Computed values

Within r²SCAN+rVV10, the reaction Si-F + H2O → Si-OH + HF of one molecule with one Si-F bond in F-doped silicon oxide (SiOF) with 7 at.% F (amorphous Si<sub>36</sub>F<sub>8</sub>O<sub>68</sub> model) (at one 1.58 Å bond picked as typical, with the attacked Si bonded to F at 1.58, O at 1.60, O at 1.60 and O at 1.63 Å, and the leaving F to 1 Si, at the transition state) (remark: the glass is a bond-switching model) is found to have a Bader charge of the attacked Si of 3.26 e, a Bader charge of the leaving F of -0.79 e, a Bader charge of the molecule's O of -1.38 e and a Bader charge of the transferred H of 0.69 e.
The reaction Si-O + HF → Si-F + H-O of one molecule with one Si-O bond in BPSG dielectric containing three boron and two phosphorus atoms per 14 silicon atoms (represented by Si<sub>28</sub>B<sub>6</sub>P<sub>4</sub>O<sub>75</sub>) (one 1.61 Å bond taken as typical, in a 150° Si–O–Si linkage with 4 O on the attacked Si and 2 Si on the leaving-group O, on reaching the transition state) was studied in r²SCAN+rVV10 (remark: the glass is a bond-switching model), where its Bader charge of the attacked Si equals 3.28 e, its Bader charge of the leaving O equals -1.55 e, its Bader charge of the molecule's F equals -0.81 e and its Bader charge of the transferred H equals 0.69 e.
Within r²SCAN+rVV10, the reaction Si-N + NH3 → Si-NH2 + H-N of one molecule with one Si-N bond in amorphous Si2N2O (at one 1.69 Å bond picked as typical, with the attacked Si bonded to 1 O and 3 N, and the leaving N to 3 Si at angles of 90° and 156° to the bond, before the molecule comes) (remark: a learned potential made the glass) is found to have a Bader charge of the attacked Si of 3.15 e and a Bader charge of the leaving N of -2.32 e.
Within r²SCAN+rVV10, the reaction Si-N + HF → Si-F + H-N of one molecule with one Si-N bond in amorphous SiCN:H dielectric whose H atomic fraction is 39% (represented by Si<sub>36</sub>N<sub>22</sub>C<sub>28</sub>H<sub>54</sub>) (at one 1.73 Å bond picked as typical, with the attacked Si bonded to 1 H and 3 N, and the leaving N to 3 Si at angles of 100° and 131° to the bond, before the molecule comes) (remark: the glass is a bond-switching model) is found to have a Bader charge of the attacked Si of 3.00 e and a Bader charge of the leaving N of -2.30 e.
The reaction Si-N + H2O → Si-OH + H-N of one molecule with one Si-N bond in amorphous SiOCN with 11% H (modelled as Si40O40N18C10H14) (at one 1.68 Å bond picked for a low transition state, with the attacked Si bonded to 3 O and 1 N, and the leaving N to 1 H and 2 Si at angles of 118° and 125° to the bond, at the transition state) was studied in r²SCAN+rVV10 (remark: the glass is a bond-switching model; the attacked bond doesn't fully break), where its Bader charge of the attacked Si equals 3.24 e, its Bader charge of the leaving N equals -1.89 e, its Bader charge of the molecule's O equals -1.36 e and its Bader charge of the transferred H equals 0.62 e.
Within r²SCAN+rVV10, the reaction Si-O + NH3 → Si-NH2 + H-O of one molecule with one Si-O bond in p-OSG (SiCOH) with 2 CH3 per 3 Si (cell composition Si<sub>27</sub>C<sub>18</sub>O<sub>45</sub>H<sub>54</sub>) (at one 1.63 Å bond picked for a low product, with the attacked Si bonded to 3 O and 1 C, and the leaving O to 2 Si at an angle of 138° to the bond, before the molecule comes) (remark: the glass is a bond-switching model) is found to have a Bader charge of the attacked Si of 3.16 e and a Bader charge of the leaving O of -1.64 e.
Within r²SCAN+rVV10, the reaction Si-H + HF → Si-F + H2 of one molecule with one Si-H bond in a-SiC:H (42 at.% H, Si<sub>40</sub>C<sub>44</sub>H<sub>60</sub>) (at one 1.51 Å bond picked as typical, with the attacked Si bonded to 1 H and 3 C, and the leaving H to 1 Si, at the transition state) (remark: the glass is a bond-switching model) is found to have a Bader charge of the attacked Si of 2.77 e, a Bader charge of the leaving H of -0.48 e, a Bader charge of the molecule's F of -0.76 e and a Bader charge of the transferred H of 0.43 e.
The reaction Si-CH3 + HCl → Si-Cl + CH4 of one molecule with one Si-CH3 bond in methylated silica glass (SiCOH) with three Si atoms per methyl group (simulation cell Si<sub>30</sub>C<sub>10</sub>O<sub>55</sub>H<sub>30</sub>) (unreacted molecule beside one 1.84 Å bond chosen for a low-energy saddle point, where the attacked Si has 3 O and 1 C neighbours and the leaving C has 3 H and 1 Si, its other bonds lying at 111°, 111° and 111° to this one) was studied in r²SCAN+rVV10 (remark: the glass is a bond-switching model), where its Bader charge of the attacked Si equals 3.16 e, its Bader charge of the leaving C equals -0.75 e, its Bader charge of the molecule's Cl equals -0.40 e and its Bader charge of the transferred H equals 0.38 e.
Within r²SCAN+rVV10, the reaction Si-N + H2O → Si-OH + H-N of one molecule with one Si-N bond in Si-rich hydrogenated amorphous silicon nitride (a-SiN:H, 13 at.% H, Si<sub>52</sub>N<sub>56</sub>H<sub>16</sub> supercell) (at one 1.75 Å bond picked for a low transition state, with the attacked Si bonded to 3 N and 1 Si, and the leaving N to 1 H and 2 Si at angles of 109° and 123° to the bond, in the product) (remark: the glass is a bond-switching model; the attacked bond doesn't fully break) is found to have a Bader charge of the attacked Si of 2.67 e, a Bader charge of the leaving N of -1.68 e, a Bader charge of the molecule's O of -1.43 e and a Bader charge of the transferred H of 0.46 e.
Within r²SCAN+rVV10, the reaction Si-N + HBr → Si-Br + H-N of one molecule with one Si-N bond in hydrogenated amorphous silicon nitride (a-SiN:H, 20 at.% H, Si<sub>44</sub>N<sub>62</sub>H<sub>26</sub> supercell) (at one 1.79 Å bond picked for a low product and as typical, with the attacked Si bonded to 1 H and 3 N, and the leaving N to 1 H and 2 Si at angles of 109° and 136° to the bond, before the molecule comes) (remark: the glass is a bond-switching model) is found to have a Bader charge of the attacked Si of 3.00 e and a Bader charge of the leaving N of -1.95 e.
The reaction Si-O + HBr → Si-Br + H-O of one molecule with one Si-O bond in organosilicate glass (SiCOH) with one methyl group to each Si (modelled as Si22C22O33H66) (at one 1.63 Å bond picked as typical, with the attacked Si bonded to 3 O and 1 C, and the leaving O to 2 Si at an angle of 133° to the bond, with the molecule beside it, before it reacts) was studied in r²SCAN+rVV10 (remark: the glass is a bond-switching model), where its Bader charge of the attacked Si equals 3.14 e, its Bader charge of the leaving O equals -1.63 e, its Bader charge of the molecule's Br equals -0.23 e and its Bader charge of the transferred H equals 0.22 e.
The reaction Si-C + HCl → Si-Cl + H-C of one molecule with one Si-C bond in organosilicate glass (SiCOH) with 25% of its bridges as Si-CH<sub>2</sub>-Si (Si<sub>32</sub>C<sub>16</sub>O<sub>48</sub>H<sub>32</sub> model) (transition state of attack on Si (linked to 3 O, 1 C) with C leaving (linked to 2 H, 2 Si, at 105°/106°/132° to the bond), for one representative linkage of 1.84 Å) was studied in r²SCAN+rVV10 (remark: the glass is a bond-switching model), where its Bader charge of the attacked Si equals 3.14 e, its Bader charge of the leaving C equals -1.07 e, its Bader charge of the molecule's Cl equals -0.75 e and its Bader charge of the transferred H equals 0.16 e.
Within r²SCAN+rVV10, the reaction Si-H + H2O → Si-OH + H2 of one molecule with one Si-H bond in hydrogenated a-Si containing 10 atomic percent hydrogen (represented by H<sub>12</sub>Si<sub>108</sub>) (at one 1.49 Å bond picked as typical, with the attacked Si bonded to H at 1.49, H at 1.49, Si at 2.34 and Si at 2.36 Å, and the leaving H to 1 Si, in the product) (remark: a learned potential made the glass) is found to have a Bader charge of the attacked Si of 1.56 e and a Bader charge of the molecule's O of -1.47 e.
Within r²SCAN+rVV10, the reaction Si-C + H2O → Si-OH + H-C of one molecule with one Si-C bond in amorphous SiCN:H dielectric whose H atomic fraction is 21% (represented by Si<sub>46</sub>N<sub>32</sub>C<sub>26</sub>H<sub>28</sub>) (single representative site before gas exposure, Si-C length 1.9 Å, attacked Si coordination 2 N + 2 C, leaving C coordination 2 H + 2 Si, angles at C of 107, 110 and 112 deg to the bond) (remark: the glass is a bond-switching model) is found to have a Bader charge of the attacked Si of 2.89 e and a Bader charge of the leaving C of -1.38 e.
The reaction Si-O + NH3 → Si-NH2 + H-O of one molecule with one Si-O bond in normal-density amorphous SiO<sub>2</sub> generated by bond switching (molecule alongside, prior to cleavage of one 1.63 Å bond chosen for its low-lying saddle point, between the attacked Si (bonded to 4 O) and the leaving O (bonded to 2 Si, angle at O 131°)) was studied in r²SCAN+rVV10 (remark: the glass is a bond-switching model), where its Bader charge of the attacked Si equals 3.26 e, its Bader charge of the leaving O equals -1.63 e, its Bader charge of the molecule's N equals -1.29 e and its Bader charge of the transferred H equals 0.45 e.
Within r²SCAN+rVV10, the reaction Si-O + NH3 → Si-NH2 + H-O of one molecule with one Si-O bond in Al<sub>2</sub>SiO<sub>5</sub> in the amorphous state (at one 1.66 Å bond picked as typical, with the attacked Si bonded to 4 O, and the leaving O to 1 Si and 2 Al at angles of 106° and 116° to the bond, before the molecule comes) (remark: a learned potential made the glass) is found to have a Bader charge of the attacked Si of 3.22 e and a Bader charge of the leaving O of -1.66 e.
The reaction Si-OH + HCl → Si-Cl + H2O of one molecule with one Si-OH bond in amorphous SiO2 with one OH group to six Si (modelled as Si36O75H6) (at one 1.62 Å bond picked for a low product, with the attacked Si bonded to 4 O, and the leaving O to 1 H and 1 Si at an angle of 124° to the bond, in the product) was studied in r²SCAN+rVV10 (remark: the glass is a bond-switching model), where its Bader charge of the attacked Si equals 3.20 e and its Bader charge of the molecule's Cl equals -0.75 e.
Within r²SCAN+rVV10, the reaction Si-C + NH3 → Si-NH2 + H-C of one molecule with one Si-C bond in amorphous SiBCN with 8% H (modelled as Si28B24N54C8H10) (at one 1.82 Å bond picked as typical, with the attacked Si bonded to 3 N and 1 C, and the leaving C to 2 B and 2 Si at angles of 104°, 111° and 119° to the bond, with the molecule beside it, before it reacts) (remark: the glass is a bond-switching model; other bonds change too) is found to have a Bader charge of the attacked Si of 3.06 e, a Bader charge of the leaving C of -2.63 e, a Bader charge of the molecule's N of -1.52 e and a Bader charge of the transferred H of 0.46 e.
The reaction Si-N + H2 → Si-H + H-N of one molecule with one Si-N bond in amorphous Si3N4 (at one 1.79 Å bond picked for a low transition state, with the attacked Si bonded to 4 N, and the leaving N to 3 Si at angles of 108° and 123° to the bond, at the transition state) was studied in r²SCAN+rVV10 (remark: a learned potential made the glass; other bonds change too), where its Bader charge of the attacked Si equals 3.01 e, its Bader charge of the leaving N equals -2.12 e, its Bader charge of the molecule's attacking H equals -0.48 e and its Bader charge of the transferred H equals 0.31 e.
Within r²SCAN+rVV10, the reaction Si-O + HF → Si-F + H-O of one molecule with one Si-O bond in SiOₓ (amorphous, x = 1.5, cell formula Si<sub>44</sub>O<sub>66</sub>) (at one 1.66 Å bond picked for a low transition state, with the attacked Si bonded to 3 O and 1 Si, and the leaving O to 2 Si at an angle of 121° to the bond, in the product) (remark: the glass is a bond-switching model) is found to have a Bader charge of the attacked Si of 2.03 e, a Bader charge of the leaving O of -1.46 e, a Bader charge of the molecule's F of -0.87 e and a Bader charge of the transferred H of 0.67 e.
Within r²SCAN+rVV10, the reaction Si-O + HF → Si-F + H-O of one molecule with one Si-O bond in SiOₓ (amorphous, x = 1.75, cell formula Si<sub>40</sub>O<sub>70</sub>) (at one 1.63 Å bond picked for a low product, with the attacked Si bonded to 4 O, and the leaving O to 2 Si at an angle of 139° to the bond, before the molecule comes) (remark: the glass is a bond-switching model) is found to have a Bader charge of the attacked Si of 3.26 e and a Bader charge of the leaving O of -1.63 e.